Relaxed structures from a DFT study of interstitial O near the interface of ZrO2/SiO2 on Si(001)

They can include metastable forms and reference structures, such as a clean host or a free molecule. Learned potentials proposed many of the starting structures, and made any amorphous part.

A periodic cell (H4O131Si122Zr33, charge -1, net moment 1 μB), relaxed in HSE06:
290
Lattice="10.8885 0 0 0 10.8885 0 1.0815 -0.3679 38.1182" pbc="T T T"
O 3.05 8.211 0.036
Si 9.492 9.219 0.249
O 2.902 2.704 0.285
Si 4.091 3.814 0.303
O 8.348 8.073 0.313
Si 2.024 7 0.381
Si 1.646 1.69 0.46
Si 7.552 1.734 0.532
Si 7.211 6.94 0.519
Si 4.135 9.348 0.46
Si 9.211 3.53 0.651
Si 0.269 8.107 1.578
Si 2.865 0.011 1.673
Si 5.726 2.721 1.678
Si 8.516 10.864 1.733
Si 8.323 5.339 1.832
Si 3.06 5.421 1.751
Si 5.66 8.161 1.8
Si 0.129 2.713 1.901
Si 4.311 1.341 3.009
Si 9.805 6.754 3.017
Si 1.549 9.489 3.033
Si 1.592 4.118 3.094
Si 7.069 9.54 3.076
Si 9.801 1.248 3.225
Si 6.951 4.054 3.189
Si 4.358 6.765 3.162
Si 5.662 -0.009 4.427
Si 2.957 2.699 4.415
Si 8.428 8.125 4.407
Si 2.93 8.151 4.432
Si 8.374 2.665 4.482
Si 0.235 5.448 4.471
Si 0.273 10.791 4.534
Si 5.66 5.419 4.568
Si 1.624 1.333 5.818
Si 7.003 1.326 5.824
Si 4.269 4.043 5.843
Si 9.756 4.053 5.808
Si 1.583 6.804 5.817
Si 7.074 6.794 5.832
Si 4.308 9.507 5.797
Si 9.753 9.455 5.836
Si 2.969 -0.019 7.199
Si 8.38 -0.043 7.161
Si 0.233 2.688 7.173
Si 5.654 2.692 7.185
Si 2.924 5.432 7.18
Si 8.41 5.41 7.201
Si 0.221 8.117 7.209
Si 5.679 8.15 7.177
Si 9.732 1.325 8.517
Si 7.017 4.046 8.538
Si 1.574 4.075 8.535
Si 4.307 6.774 8.531
Si 1.585 9.494 8.536
Si 7.039 9.508 8.544
Si 4.324 1.345 8.565
Si 9.756 6.767 8.578
Si 11.071 -0.057 9.876
Si 5.702 -0.009 9.913
Si 2.963 2.747 9.89
Si 8.363 2.671 9.903
Si 5.66 5.409 9.904
Si 11.107 5.4 9.933
Si 2.961 8.147 9.901
Si 8.379 8.137 9.923
Si 1.566 1.345 11.127
Si 4.358 9.507 11.24
Si 7.032 1.326 11.332
Si 9.696 4.046 11.252
Si 4.328 4.072 11.317
Si 1.593 6.784 11.256
Si 6.997 6.778 11.264
Si 9.716 9.501 11.307
Si 2.97 0.053 12.463
Si 11.068 2.615 12.506
Si 8.341 5.423 12.631
Si 2.976 5.487 12.649
Si 11.111 8.128 12.623
Si 8.334 -0.077 12.738
Si 5.686 2.7 12.712
Si 5.686 8.151 12.667
Si 1.545 4.02 13.76
Si 1.669 9.558 13.788
Si 4.282 1.289 13.985
Si 9.773 1.279 13.988
Si 9.727 6.782 13.981
Si 7.013 4.094 14.09
Si 4.263 6.902 14.083
Si 7.003 9.441 14.185
Si 2.622 2.494 15.14
Si 10.945 5.156 15.123
Si 0.551 0.126 15.219
Si 8.719 2.926 15.268
Si 3.288 8.752 15.275
Si 5.108 10.373 15.277
Si 5.838 5.746 15.38
Si 8.239 7.825 15.522
O 1.551 1.352 15.56
O 9.856 4.04 15.667
O 7.057 6.742 15.808
H 0.862 5.784 16.186
O 2.987 3.23 16.517
O 8.167 2.177 16.592
O 11.256 10.237 16.631
H 5.405 -0.094 16.672
O 5.027 5.403 16.734
O 2.524 8.645 16.731
O 8.926 8.153 16.961
Si 1.341 9.362 17.631
O 6.437 3.596 17.83
O 10 5.963 17.905
Si 7.812 2.769 18.082
Si 2.491 3.352 18.072
O 1.001 4.027 18.102
Si 5.247 4.644 18.158
Si 9.795 7.539 18.229
O 11.256 8.237 18.241
O 9.164 3.57 18.498
O 2.458 1.911 18.748
O 3.775 4.169 18.664
Si 10.444 4.586 18.684
O 2.063 10.245 18.756
O 7.357 1.609 19.063
O 5.862 5.591 19.293
O 9.03 7.787 19.633
Si 2.039 0.686 19.732
O 6.475 10.18 19.999
O 11.407 0.911 20.178
O 10.655 4.952 20.207
Si 7.416 0.591 20.326
O 8.981 0.193 20.436
Si 6.269 5.287 20.846
O 2.99 0.598 21.009
O 7.726 4.693 21.118
Si 10.169 0.985 21.207
Si 9.206 8.082 21.244
Zr 5.879 8.903 21.378
O 9.812 2.53 21.495
O 5.179 4.243 21.46
O 6.229 6.769 21.493
O 10.38 9.066 21.556
O 7.017 1.244 21.729
O 3.15 5.808 21.735
Zr 9.648 4.449 21.821
O 4.026 8.3 21.875
O 7.815 8.633 21.978
O 9.344 6.688 22.113
O 2.809 3.184 22.294
Si 3.821 4.437 22.291
O 1.448 7.742 22.265
Si 2.923 7.249 22.43
O 10.522 0.395 22.68
O 5.285 10.367 22.664
Zr 3.161 1.113 22.975
O 11.206 4.707 23.154
Zr 11.484 9.341 23.221
Zr 7.533 6.699 23.295
O 2.487 10.027 23.381
Zr 6.524 0.908 23.647
O 4.917 2.058 23.658
O 1.458 1.792 23.82
O 6.41 5.119 23.844
O 3.795 4.691 23.921
O 8.795 4.909 23.881
O 8.459 2.042 24.096
O 3.298 7.28 24.085
O 5.826 7.69 24.051
Zr 1.798 3.815 24.249
Zr 4.366 9.258 24.212
Zr 10.397 1.451 24.559
Zr 10.396 6.081 24.629
O 11.399 7.892 24.715
O 8.646 7.463 24.77
Zr 7.486 3.679 25.012
O 6.166 10.18 24.969
O 10.723 10.427 25.001
O 3.695 0.454 25.13
Zr 4.993 6.014 25.058
O 1.363 5.55 25.336
O 11.044 3.165 25.49
O 6.562 1.73 25.623
O 5.608 4.13 25.939
O 2.75 3.063 25.985
Zr 2.066 7.333 26.02
Zr 4.628 2.315 26.099
O 3.665 8.827 26.066
O 6.658 6.282 26.402
O 9.794 6.02 26.507
O 8.471 9.695 26.542
O 3.695 6.142 26.632
Zr 8.255 7.563 26.814
O 1.39 0.837 26.895
O 9.81 1.314 26.917
O 8.027 3.718 26.902
Zr 2.952 10.538 26.948
Zr 6.668 10.543 26.887
O 1.355 9.09 27.035
Zr 10.392 10.153 27.02
Zr 1.087 2.781 27.34
O 4.753 0.686 27.449
O 6.392 8.731 27.717
Zr 6.535 4.836 27.913
O 1.37 6.585 27.913
O 9.993 8.105 27.901
O 5.146 3.151 28.121
O 7.339 0.984 28.288
O 10.417 3.908 28.261
Zr 8.896 2.419 28.352
O 2.406 3.874 28.468
O 8.182 6.101 28.496
Zr 10.18 5.956 28.574
Zr 3.23 5.846 28.679
O 5.289 6.124 28.976
O 2.575 10.275 28.988
Zr 1.173 8.502 29.09
O 10.705 10.298 29.056
O 3.249 7.828 29.158
Zr 5.683 1.664 29.358
O 1.012 1.964 29.474
O 7.343 3.401 29.472
Zr 5.491 8.199 29.484
O 5.301 10.434 29.727
O 3.81 1.577 30.143
O 11.074 7.061 30.176
O 9.329 1.821 30.267
Zr 2.453 3.059 30.352
O 2.892 5.171 30.548
O 7.154 8.125 30.496
Zr 10.979 0.535 30.655
Zr 3.506 10.394 30.677
O 1.21 9.362 31.033
O 9.627 4.526 31.059
O 4.553 8.666 31.304
O 5.947 2.432 31.425
Zr 7.994 3.272 31.432
O 1.993 0.907 31.806
O 1.191 3.697 31.909
Si 7.692 8.434 31.975
O 3.671 3.49 32.204
Si 10.7 4.48 32.231
Zr 11.188 7.916 32.186
O 9.205 7.959 32.164
O 7.107 4.919 32.253
O 9.985 0.044 32.361
O 7.519 10.006 32.364
O 2.49 7.267 32.488
Zr 2.631 5.253 32.629
O 8.038 1.767 32.738
Si 4.918 2.611 32.665
O 11.317 5.879 32.742
Si 8.513 0.253 32.986
O 6.659 7.611 32.998
O 4.266 1.192 33.133
O 3.173 9.893 33.069
Si 2.76 0.541 33.202
O 4.811 6.015 33.181
Zr 4.113 8.06 33.199
Si 6.457 5.97 33.26
O 10.014 3.634 33.454
O 5.51 3.294 34.047
O 11.162 8.665 34.087
O 1.916 0.908 34.508
O 8.337 0.078 34.633
O 2.47 5.207 34.622
O 7.245 5.782 34.703
Si 10.111 3.461 35.057
O 3.462 7.63 35.118
O 8.944 2.459 35.541
Si 5.21 2.764 35.549
O 11.621 2.957 35.521
O 9.273 7.428 35.483
Si 10.774 8.092 35.511
O 3.592 2.508 35.636
Si 2.475 6.458 35.625
Si 7.927 1.21 35.694
O 6.32 1.564 35.721
Si 2.044 1.979 35.696
O 9.652 4.882 35.684
Si 8.495 6.029 35.691
O 11.853 6.976 35.958
O 10.804 9.172 36.796
O 5.519 3.739 36.85
O 1.968 1.198 37.139
O 2.866 5.854 37.12
O 8.224 0.699 37.221
O 7.821 6.025 37.195
H 5.861 9.553 37.372
H 10.833 3.643 37.493

A periodic cell (H8O261Si244Zr66, charge -2), relaxed in HSE06:
579
Lattice="10.8885 10.8885 0 -10.8885 10.8885 0 1.0815 -0.3679 38.1182" pbc="T T T"
O -7.857 8.261 -0.001
O -2.561 8.097 0.247
O -8.007 13.619 0.221
O 2.868 13.606 0.222
Si -1.425 9.257 0.274
Si -6.831 14.744 0.329
Si 4.055 14.719 0.316
O -2.555 19 0.266
Si -1.402 20.143 0.278
Si 2.004 7.045 0.388
Si 2.027 17.926 0.385
Si 1.615 1.737 0.451
Si -3.693 6.967 0.513
Si -6.771 9.389 0.458
Si 4.117 9.375 0.455
Si 1.616 12.596 0.459
Si -3.674 17.859 0.531
Si -1.702 3.566 0.65
Si -3.377 12.658 0.558
Si 7.525 12.667 0.588
Si -1.703 14.442 0.64
Si 0.246 8.142 1.561
Si -8.052 10.94 1.649
Si 0.261 19.017 1.561
Si 3.029 5.46 1.742
Si -2.405 10.894 1.726
Si 2.844 10.925 1.656
Si 8.501 10.892 1.733
Si 5.69 13.646 1.683
Si -5.195 13.651 1.676
Si 3.041 16.335 1.736
Si -2.583 5.377 1.82
Si -5.248 8.187 1.777
Si 5.644 8.185 1.78
Si -2.569 16.257 1.823
Si 0.11 2.756 1.887
Si 0.107 13.632 1.88
Si -1.102 6.787 3.008
Si -9.354 9.521 3.015
Si 1.53 9.52 3.018
Si -6.606 12.261 2.999
Si 4.284 12.252 3.004
Si -1.091 17.668 3.011
Si 1.566 4.155 3.092
Si -6.545 6.79 3.147
Si 4.343 6.795 3.15
Si -3.849 9.566 3.067
Si 7.046 9.565 3.067
Si 1.566 15.035 3.082
Si -1.098 1.282 3.214
Si -3.96 4.094 3.179
Si -1.107 12.166 3.209
Si -3.954 14.979 3.177
Si -7.975 8.18 4.404
Si -2.481 8.155 4.386
Si 2.911 8.181 4.405
Si -5.255 10.907 4.404
Si 5.638 10.902 4.406
Si -7.954 13.62 4.395
Si 2.931 13.615 4.391
Si -2.477 19.038 4.384
Si -2.536 2.697 4.455
Si 0.211 5.483 4.456
Si -10.628 10.82 4.512
Si 0.256 10.823 4.508
Si -2.536 13.583 4.456
Si -5.244 16.34 4.549
Si 0.219 16.362 4.456
Si -5.246 5.453 4.552
Si -1.156 4.083 5.786
Si 4.253 4.072 5.821
Si -3.831 6.824 5.814
Si 1.566 6.838 5.795
Si -6.601 9.533 5.776
Si -1.15 9.486 5.809
Si 4.285 9.532 5.776
Si -9.28 12.248 5.799
Si -3.905 12.242 5.798
Si 1.604 12.247 5.797
Si 6.983 12.243 5.796
Si -1.153 14.967 5.787
Si 4.249 14.957 5.816
Si -3.831 17.71 5.814
Si 1.568 17.721 5.794
Si -1.151 20.371 5.81
Si 0.212 2.717 7.14
Si 2.907 5.464 7.147
Si -5.227 8.178 7.149
Si 5.658 8.176 7.147
Si -2.523 10.874 7.126
Si 8.36 10.872 7.124
Si 0.212 13.601 7.144
Si 2.907 16.347 7.148
Si -2.499 5.438 7.175
Si 0.205 8.15 7.18
Si -7.937 10.895 7.173
Si 2.947 10.894 7.171
Si -5.251 13.606 7.157
Si 5.631 13.605 7.151
Si -2.498 16.322 7.175
Si 0.204 19.031 7.178
Si -1.178 1.351 8.48
Si -3.898 4.072 8.503
Si 1.555 4.107 8.495
Si -6.596 6.796 8.499
Si -1.149 6.798 8.545
Si 4.29 6.8 8.503
Si -9.319 9.514 8.505
Si -3.858 9.533 8.509
Si 1.566 9.521 8.513
Si 7.018 9.535 8.509
Si -1.174 12.239 8.49
Si -6.577 12.256 8.537
Si 4.306 12.254 8.533
Si -3.891 14.959 8.513
Si 1.557 14.988 8.5
Si -1.15 17.681 8.548
Si 2.945 2.779 9.841
Si 0.164 10.858 9.846
Si 11.05 10.853 9.827
Si 2.947 13.658 9.848
Si -5.246 5.434 9.871
Si 0.202 5.433 9.891
Si 5.64 5.433 9.873
Si -7.94 8.165 9.866
Si -2.523 8.164 9.89
Si 2.944 8.17 9.872
Si 8.352 8.162 9.883
Si -5.191 10.897 9.873
Si 5.679 10.896 9.879
Si -2.543 13.584 9.871
Si 8.334 13.582 9.855
Si 0.203 16.312 9.894
Si 1.55 1.369 11.062
Si 1.555 12.259 11.089
Si -1.221 4.077 11.188
Si -3.903 6.802 11.227
Si 1.575 6.809 11.228
Si 6.974 6.807 11.231
Si -6.524 9.513 11.196
Si 4.342 9.522 11.216
Si -1.208 14.963 11.214
Si 1.579 17.689 11.221
Si 4.303 4.096 11.281
Si -1.188 9.525 11.28
Si 9.693 9.525 11.259
Si -3.868 12.231 11.298
Si 7.01 12.235 11.289
Si 4.308 14.981 11.278
Si 0.146 2.639 12.41
Si -7.914 10.968 12.37
Si 2.954 10.963 12.422
Si 0.172 13.536 12.453
Si -2.559 5.448 12.583
Si 2.948 5.504 12.619
Si -5.204 8.161 12.645
Si 0.213 8.158 12.595
Si -2.564 16.344 12.584
Si 2.958 16.388 12.615
Si 0.202 19.042 12.566
Si 5.66 8.161 12.651
Si -2.566 10.835 12.711
Si 8.31 10.83 12.688
Si -5.228 13.602 12.662
Si 5.667 13.609 12.667
Si 1.501 4.016 13.685
Si -9.218 9.593 13.68
Si 1.524 14.929 13.733
Si 1.654 9.594 13.766
Si -1.167 6.796 13.94
Si -6.629 12.183 13.926
Si -1.112 12.2 13.934
Si 4.265 12.203 13.941
Si 9.753 12.207 13.903
Si -1.176 17.704 13.94
Si -3.9 15.001 14.022
Si 7.002 15 14.036
Si -6.632 6.893 14.055
Si 4.223 6.912 14.077
Si -3.887 9.461 14.169
Si 6.99 9.466 14.152
Si 2.579 2.487 15.046
Si 0.531 0.156 15.079
Si 0.033 5.149 15.065
Si 2.613 13.405 15.098
Si 0.024 16.068 15.079
Si -2.189 2.944 15.206
Si -7.63 8.753 15.169
Si 3.278 8.796 15.246
Si -5.812 10.379 15.225
Si 5.099 10.408 15.233
Si 0.545 11.065 15.183
Si -2.187 13.848 15.178
Si 5.82 5.738 15.331
Si -5.039 5.744 15.352
Si -2.644 7.826 15.491
Si 8.209 7.832 15.479
O 1.53 1.349 15.579
O 1.55 12.276 15.597
O -1.075 14.967 15.648
O -1.06 4.052 15.656
O 7.03 6.745 15.741
O -3.833 6.754 15.778
H 0.842 5.766 16.135
H 0.786 16.695 16.178
O 2.989 3.351 16.355
O 0.212 21.027 16.406
O -2.749 13.078 16.496
O 8.13 13.077 16.533
O 3.03 14.187 16.452
O 0.312 10.261 16.589
H -5.551 10.803 16.63
H 5.388 10.832 16.631
O 2.433 19.489 16.602
O 5.114 5.369 16.746
O 2.533 8.742 16.73
O 5.147 16.248 16.762
O -1.958 8.074 16.964
O -2.058 18.961 16.979
Si 1.192 20.182 17.407
Si 1.295 9.402 17.58
Si 2.543 3.377 17.912
O -4.422 14.413 17.924
O -0.821 5.896 17.959
Si -3.037 13.582 18.01
Si 2.545 14.285 17.998
O 6.432 14.371 17.985
O -0.946 16.781 18.026
O 1.045 3.998 18.076
Si 7.844 13.581 18.053
O 1.037 14.921 18.069
O 0.297 19.06 18.126
Si 5.295 4.609 18.158
Si -1.053 7.478 18.195
O 0.381 8.223 18.187
Si 5.305 15.512 18.191
Si -1.16 18.373 18.214
O 2.553 1.866 18.433
O -1.693 3.493 18.478
O -9.091 10.265 18.52
O -1.671 14.331 18.478
O 3.802 4.137 18.612
O 2.55 12.82 18.641
Si -0.408 4.489 18.666
O 3.797 15.1 18.657
Si -0.425 15.377 18.672
O 1.899 10.308 18.769
O -3.409 12.339 18.933
O 7.541 12.353 19.024
O 5.874 5.534 19.341
O -4.955 5.559 19.347
Si -8.985 11.627 19.366
O -1.766 7.668 19.645
Si 1.993 11.685 19.637
O -1.853 18.689 19.659
O 0.437 1.291 19.826
O -4.267 10.125 20.064
O 6.618 10.113 20.065
O 0.5 12.156 20.073
O -0.213 4.703 20.238
O -0.198 15.587 20.238
Si -3.398 11.475 20.289
Si 7.518 11.445 20.359
O 9.099 11.116 20.628
O -1.829 11.164 20.569
O -8.089 11.373 20.657
Si -4.548 5.223 20.891
O 2.905 11.548 20.948
Si -4.537 16.109 20.864
Si -0.495 1.039 21.117
O -3.091 4.595 21.146
O -3.085 15.462 21.086
Si -1.532 7.918 21.243
Si -0.582 11.923 21.232
Si -1.704 18.928 21.267
Zr -4.797 8.792 21.422
Zr 5.909 8.859 21.415
O 6.343 6.699 21.527
O -0.395 8.949 21.545
O 5.232 15.09 21.504
O -4.598 6.684 21.593
O -3.898 12.255 21.607
O -5.592 15.068 21.552
O 7.018 12.15 21.705
O -0.551 19.895 21.686
O 3.23 5.722 21.839
O 4.066 8.215 21.784
O 3.4 16.886 21.781
Zr -1.202 4.468 21.891
Zr -1.206 15.364 21.876
O -0.882 2.392 21.968
O -2.886 8.431 21.99
O -0.969 13.305 22.049
O -6.699 8.553 22.087
O 7.831 8.601 22.054
O -1.565 17.511 22.093
O 2.917 3.114 22.234
O -1.407 6.557 22.163
O 0.392 0.359 22.308
Si 3.92 4.354 22.342
O 1.534 7.659 22.298
O 2.816 14.213 22.271
Si 3.882 15.42 22.309
O 1.62 18.73 22.259
Si 3.019 7.194 22.462
O 0 11.155 22.529
Si 3.109 18.294 22.532
Zr -8.153 11.889 22.554
O 5.265 10.355 22.652
Zr 3.159 12.005 22.878
O -4.631 9.868 23.029
O -6.313 11.588 23.136
O 0.343 4.756 23.236
Zr 0.691 9.233 23.214
O 0.343 15.664 23.197
Zr 0.64 20.18 23.244
Zr -3.307 6.708 23.44
Zr 7.554 6.744 23.371
O 2.566 10.006 23.386
O -8.397 10.067 23.548
Zr -4.244 11.802 23.493
Zr 6.486 11.84 23.618
O 4.843 12.911 23.644
O 1.566 12.74 23.782
O 1.493 1.942 23.865
O -4.466 5.1 23.882
O 3.822 15.647 23.947
O -2.097 15.8 23.942
O -4.494 16.067 23.927
O 3.872 4.527 24.004
O -2.075 4.916 24.02
Zr -0.505 1.632 24.13
O 3.376 7.246 24.113
O 5.855 7.746 24.053
O 8.332 12.975 24.094
Zr -0.47 12.454 24.183
O 3.38 18.255 24.176
Zr 1.81 3.887 24.281
O -4.909 7.647 24.29
Zr 4.399 9.31 24.291
Zr -6.427 9.685 24.27
O -2.528 12.828 24.334
Zr 1.876 14.765 24.253
O -5.004 13.381 24.462
Zr -0.461 16.968 24.72
Zr -0.498 6.052 24.826
O 0.557 7.876 24.78
O 10.609 10.685 24.821
O -2.153 18.419 24.777
O 0.529 18.819 24.779
O -2.133 7.465 24.916
O 6.219 10.203 24.936
O -0.25 10.638 24.942
Zr -3.474 14.627 25.043
Zr 5.012 6.054 25.127
Zr 7.448 14.6 25.114
Zr 5.043 16.94 25.12
O 3.724 11.25 25.264
O 0.031 3.113 25.438
O -4.745 10.682 25.419
O 0.15 14.005 25.404
O 1.408 16.485 25.378
O 1.37 5.537 25.508
O -7.233 11.443 25.461
O 6.498 12.608 25.666
Zr -6.47 13.287 25.897
O 2.615 3.151 26.049
O 2.721 13.942 25.99
O 5.539 14.979 25.995
Zr 2.168 18.324 26.016
O 3.675 8.747 26.144
O -7.078 8.955 26.109
Zr 2.09 7.331 26.162
Zr 4.574 13.165 26.212
O -5.299 15.095 26.217
O -4.075 6.085 26.421
O 6.698 6.43 26.401
O 8.613 9.841 26.511
O 3.706 6.071 26.646
O -1.145 16.894 26.551
O -1.045 5.959 26.716
O 3.71 17.107 26.682
Zr 8.35 7.717 26.815
Zr 6.808 10.681 26.823
O -2.37 9.734 26.861
O 1.469 0.791 27.026
O -2.914 3.626 27.02
Zr -2.586 7.506 26.953
O 1.232 9.131 27.045
Zr 10.569 10.348 26.961
Zr -0.462 10.411 26.971
O -2.989 14.564 26.997
Zr 3.006 10.446 27.054
O 1.496 11.701 27.084
O 1.468 20.041 27.057
Zr -7.706 10.54 27.228
O 9.954 12.281 27.226
O -0.953 12.359 27.178
Zr 0.943 2.687 27.324
Zr -4.283 10.402 27.312
Zr 0.996 13.641 27.296
O 4.794 11.49 27.556
O -6.115 12.299 27.572
O -4.336 8.405 27.71
O 6.564 8.881 27.724
O 1.312 17.489 27.911
O -0.823 19.024 27.878
Zr 6.474 15.639 27.985
Zr -4.303 15.983 27.984
O 1.854 6.854 28.201
O -0.915 7.884 28.202
O 5.078 13.982 28.174
O -0.491 14.852 28.294
O -0.497 3.877 28.37
O 7.343 11.894 28.362
O 2.327 3.74 28.516
O -3.668 11.999 28.473
Zr 8.879 13.331 28.527
Zr -2 13.428 28.499
O 2.322 14.714 28.46
O -2.713 17.176 28.548
Zr -0.709 16.883 28.622
O 4.952 3.945 28.744
Zr 3.39 5.51 28.67
O -2.824 6 28.679
O -6.01 10.024 28.698
Zr 3.098 16.694 28.679
Zr -0.903 5.823 28.899
O 5.223 6.523 28.951
O 2.818 9.624 29.03
O 5.169 16.926 28.982
Zr 0.834 8.5 29.142
O -8.586 10.346 29.133
O -0.266 10.335 29.063
O 10.591 10.278 29.079
Zr 1.062 19.415 29.096
O 3.155 18.696 29.204
Zr -5.246 13.084 29.336
Zr -5.534 8.086 29.375
Zr 5.683 12.535 29.438
O 0.947 1.923 29.597
Zr 5.813 8.398 29.565
O 0.92 12.823 29.55
O 7.258 14.263 29.584
O -3.53 14.462 29.558
O 5.414 10.474 29.957
O 3.728 12.364 30.071
O -6.959 12.361 30.193
O 0.122 17.985 30.212
O 0.194 6.942 30.302
Zr 2.419 2.96 30.415
O -3.838 8.246 30.42
O 9.278 12.736 30.44
O -1.627 12.766 30.398
Zr 2.394 13.898 30.352
O 2.794 16.023 30.536
O 2.904 5.141 30.556
O 7.404 8.204 30.583
Zr 3.524 10.33 30.715
Zr -7.521 10.371 30.698
Zr -0.008 11.422 30.742
Zr 10.938 11.361 30.707
O -1.32 4.617 30.971
O -1.246 15.472 31.018
O 4.429 8.484 31.11
O 0.988 9.37 31.051
O 1.164 20.273 31.098
O -6.286 8.863 31.212
O 5.911 13.29 31.478
O -4.977 13.503 31.468
Zr 7.95 14.121 31.555
Zr -2.883 14.213 31.567
O 2.03 0.937 31.824
O 1.948 11.747 31.811
O 1.106 3.736 31.863
Si -3.298 8.488 31.905
O 1.17 14.543 31.938
O -1.786 7.991 32.108
Si 7.765 8.436 32.135
Si -0.278 4.511 32.183
O 3.65 14.355 32.167
Si -0.189 15.375 32.205
O 3.559 3.443 32.278
O -3.791 4.931 32.273
Zr 0.195 7.911 32.27
O -3.467 10.044 32.35
O -3.742 15.89 32.29
Zr 0.333 18.796 32.277
O -1.011 10.977 32.437
O 9.965 10.951 32.444
O 2.535 18.166 32.412
O -1.653 18.793 32.395
O 2.417 7.248 32.477
O 7.527 9.99 32.498
Zr 2.524 5.234 32.641
Zr 2.647 16.129 32.635
Si 4.874 13.49 32.709
Si -6.001 13.556 32.73
O 0.467 16.749 32.744
O 0.324 5.865 32.811
O 7.941 12.623 32.846
O -2.991 12.669 32.808
O -4.334 7.638 32.919
O 3.219 9.873 32.924
O 6.587 7.637 32.998
O -7.714 9.911 33.023
Si -2.496 11.16 33.044
Si 8.506 11.144 33.104
O 4.222 12.07 33.149
O 4.779 16.895 33.126
O 4.794 6 33.181
Zr 4.08 7.987 33.161
Zr -6.754 8.075 33.166
Si 2.735 11.392 33.197
Si -8.082 11.456 33.233
O -6.574 12.095 33.179
O -1.029 3.615 33.336
Si -4.465 5.992 33.251
Si 6.438 5.992 33.31
O -0.982 14.526 33.373
O 0.214 8.721 34.102
O 5.457 14.201 34.063
O -5.415 14.273 34.082
O 0.346 19.576 34.125
O 1.932 0.908 34.514
O 1.914 11.686 34.526
O 2.441 5.245 34.611
O 2.486 16.126 34.607
O -3.694 5.874 34.69
O -2.686 10.954 34.672
O 8.352 10.965 34.735
O -3.656 16.737 34.733
Si -0.862 3.475 34.976
O 3.424 7.656 35.042
Si -0.833 14.328 35
O 3.484 18.536 35.034
O 0.661 2.967 35.381
O 0.685 13.789 35.395
O -1.271 4.929 35.546
O -1.65 7.475 35.465
Si -0.157 8.148 35.545
O -2.01 13.347 35.477
O 8.857 13.399 35.503
O -1.575 18.327 35.473
O 3.526 2.597 35.598
Si 2.443 6.495 35.627
O 3.532 13.389 35.586
Si -5.737 13.728 35.588
Si 5.155 13.655 35.574
O -1.239 15.771 35.603
Si 2.507 17.371 35.626
Si -0.085 19.01 35.554
Si 1.993 2.026 35.678
Si -2.424 6.074 35.679
Si -3.049 12.124 35.723
Si 7.877 12.129 35.745
O 6.262 12.447 35.706
O -4.649 12.506 35.73
Si 1.998 12.824 35.679
Si -2.373 16.941 35.705
O 0.935 7.021 35.919
O 1.003 17.888 35.956
O -0.103 9.221 36.805
O 5.475 14.641 36.842
O -0.062 20.091 36.811
O -5.414 14.704 36.863
O 1.906 1.28 37.122
O 2.847 5.913 37.101
O 1.916 12.094 37.131
O 2.926 16.783 37.095
O -3.062 6.02 37.178
O -2.722 11.64 37.232
O -3.029 16.911 37.196
O 8.182 11.66 37.259
H -5.038 9.593 37.369
H 5.845 9.585 37.366
H -0.128 3.641 37.453
H -0.112 14.524 37.453
O 4.112 7.879 38.11
